First-principles data

When In₂BaTeSe₃ (space group C2) (-3% biaxial strain in the (100) plane, other dimensions held) is calculated with PBEsol, the energy relative to the unstrained cell is 11.91 meV/atom and the mean in-plane stress, positive in tension is -2.183 GPa. We ran r²SCAN on PbK₂STe (space group P2₁/m) (+2.4% shear strain between [100] and [010]) and found that its energy relative to the unstrained cell is 0.228 meV/atom and its shear stress is 0.078 GPa.